DFT results

crystal	space group	case	functional	E_vac − E_VBM [eV]
SrCaTi2O6	I-42m	(100) surface, 10.8 Å film	PBE	6.38